Computed values

Calculations on Cu2BaO4 in P2/m with r²SCAN yield a bulk modulus B_0 of 60 GPa.
With r2SCAN+rVV10, we obtain for gallium sesquitelluride in Fd-3 a bulk modulus B_0 of 26 GPa.
Calculations on BeV2Ta3Si3 in Pnma with r²SCAN yield a bulk modulus B_0 of 207 GPa.
Calculations on Co2Mg7O9 in I4/mmm with r2SCAN+U yield a bulk modulus B_0 of 173 GPa.